Fm-3m CaSe(100) on Pm-3m BaSnO3(100) by r2SCAN+rVV10 with HSE06 band edges -> valence offset (film less substrate) 2.48 eV, conduction offset (film less substrate) 2.74 eV
P6_3mc CdS(0001)B/R-3m Bi2Se3(0001) heterojunction, coincidence cell 2 by r2SCAN+rVV10 with HSE06 band edges -> valence offset (film less substrate) 0.258 eV, conduction offset (film less substrate) 2.23 eV
P-3m1 MgCl2(0001)/P-4m2 HgCdTe2(100) [zincblende (110)] heterojunction by r2SCAN+rVV10 with HSE06 band edges -> valence offset (film less substrate) -3.76 eV, conduction offset (film less substrate) 2.81 eV
Fm-3m SrF2(111) on P-3m1 La2O2Se(0001) by r2SCAN+rVV10 with HSE06 band edges -> valence offset (film less substrate) -4.49 eV, conduction offset (film less substrate) 1.32 eV
Fm-3m LiF(100) on C2/c Bi2Ti4O11(201) by r2SCAN+rVV10 with HSE06 band edges -> valence offset (film less substrate) -2.31 eV, conduction offset (film less substrate) 5.98 eV
Fm-3m K2SiF6(110)/Pnma CsPbBr3(010) heterojunction by r2SCAN+rVV10 with HSE06 band edges -> valence offset (film less substrate) -4.56 eV, conduction offset (film less substrate) 3.98 eV
P4_2/mnm MgF2(110)/R3m GeTe(11-20) heterojunction by r2SCAN+rVV10 with HSE06 band edges -> valence offset (film less substrate) -6.55 eV, conduction offset (film less substrate) 2.37 eV
P2_1/c HfO2(11-1)/P2/c ScTaO4(11-1) heterojunction by r2SCAN+rVV10 with HSE06 band edges -> valence offset (film less substrate) 0.637 eV, conduction offset (film less substrate) 0.509 eV
P6_3/mmc SrCuAs(10-10)/P4/nmm NaMgAs(001) heterojunction by r2SCAN+rVV10 with HSE06 band edges -> valence offset (film less substrate) 0.937 eV, conduction offset (film less substrate) -0.294 eV
Pnma YCrO3(001)/Pnma LaCrO3(100) heterojunction by r2SCAN+rVV10 with HSE06 band edges -> valence offset (film less substrate) 0.409 eV, conduction offset (film less substrate) 0.435 eV
P-3m1 HfS2(0001)/R-3m B6As(0001) heterojunction by r2SCAN+rVV10 with HSE06 band edges -> valence offset (film less substrate) 1.55 eV, conduction offset (film less substrate) 0.00964 eV
Ia-3 Tm2O3(110)/R-3m RbLaO2(10-11) heterojunction by r2SCAN+rVV10 with HSE06 band edges (remark: 4f levels left out) -> valence offset (film less substrate) -0.612 eV, conduction offset (film less substrate) 0.287 eV
Pcca BiGaO3(100) on Pca21 HfO2(100) by r2SCAN+rVV10 with HSE06 band edges -> valence offset (film less substrate) 0.967 eV, conduction offset (film less substrate) -2.13 eV
Fm-3m BaS(100)/P6_3/mmc GaS(0001) heterojunction by r2SCAN+rVV10 with HSE06 band edges -> valence offset (film less substrate) 1.05 eV, conduction offset (film less substrate) 1.84 eV
P4_2/mnm GeO2(100)/P2_12_12_1 As2O5(100) heterojunction by r2SCAN+rVV10 with HSE06 band edges -> valence offset (film less substrate) 1.45 eV, conduction offset (film less substrate) 1.41 eV
I-42d AgAlSe2(110)/Fm-3m CaO(100) heterojunction by r2SCAN+rVV10 with HSE06 band edges -> valence offset (film less substrate) 0.531 eV, conduction offset (film less substrate) -2.47 eV
F-43m CuI(100)/R-3m CuGaO2(01-12) heterojunction by r2SCAN+rVV10 with HSE06 band edges -> valence offset (film less substrate) 1.22 eV, conduction offset (film less substrate) 1.34 eV
P63mc BeO(10-10) on P-3m1 BaMg2As2(0001) by r2SCAN+rVV10 with HSE06 band edges -> valence offset (film less substrate) -4.26 eV, conduction offset (film less substrate) 3.76 eV
Fm-3m CaF2(110)/Pnma LaGaO3(001) heterojunction by r2SCAN+rVV10 with HSE06 band edges -> valence offset (film less substrate) -3.32 eV, conduction offset (film less substrate) 0.666 eV
Pnma CaSc2O4(100)/P6_3mc Al4SiC4(10-10) heterojunction by r2SCAN+rVV10 with HSE06 band edges -> valence offset (film less substrate) -2.45 eV, conduction offset (film less substrate) 0.815 eV
Fm-3m LiBr(100)/P-3m1 AgScSe2(10-12) heterojunction by r2SCAN+rVV10 with HSE06 band edges -> valence offset (film less substrate) -1.99 eV, conduction offset (film less substrate) 2.80 eV
F-43m CdS(110)/Pnma CsPbBr3(010) heterojunction, coincidence cell 2 by r2SCAN+rVV10 with HSE06 band edges -> valence offset (film less substrate) -0.762 eV, conduction offset (film less substrate) -0.319 eV
Fm-3m Xe(100)/F-43m Li2AgSb(100) heterojunction by r2SCAN+rVV10 with HSE06 band edges -> valence offset (film less substrate) -5.52 eV, conduction offset (film less substrate) 0.780 eV
P-3m1 MgI2(0001)/Pm-3m CsCl(110) heterojunction by r2SCAN+rVV10 with HSE06 band edges -> valence offset (film less substrate) 0.0505 eV, conduction offset (film less substrate) -2.40 eV